Task: estimate the LAK on r²SCAN geometries result for a Ga atom (bonded to 4 O at 1.81 to 1.86 Å) (the 2nd highest in coupling of 3 such) in amorphous In-Ga oxide (In:Ga = 3:1) (defect-free, quenched sample 7) (remark: such values missed their lab check; a learned potential made the glass).
Answer: C_Q(⁷¹Ga) -10.3 MHz

Task: estimate the rev-vdW-DF2 result for the elementary step Ta(CH3)Cl2(ad) → TaCl2(ad) + CH3(ad) on ε-TaN(10-11) terminated by N atoms (remark: this method puts whole depositions too far uphill).
Answer: reaction energy with each species adsorbed separately -0.19 eV